Computed values

a near-interface V_O–N defect in the o-HfO2(100)/a-SiO2 stack (0.7 Å into the orthorhombic HfO2 from interface 1) was studied in TASK (remark: one site in one model; a metastable level in HSE06; the defect moves or rebonds away from this site; includes a wider rearrangement of the stack; a nearby site is lower; a lower state of another sort isn't counted; the same calculation in HSE06 missed its lab check), where its trap energy above the o-HfO2 valence band maximum, +4/+3 transition equals 0.87 eV.

Within HISS, an O vacancy near the interface of orthorhombic HfO2(100) on amorphous Al2O3 (3.9 Å into the amorphous Al2O3 from interface 2, at a site bonded to 3 Al) (remark: one site in one model; a nearby site is lower; a lower state of another sort isn't counted; includes a wider rearrangement of the stack; not converged with the cell's size; a lower structure may be missing; the same calculation in HSE06 missed its lab check) is found to have a trap energy above the o-HfO2 valence band maximum, +2/0 transition of 4.82 eV.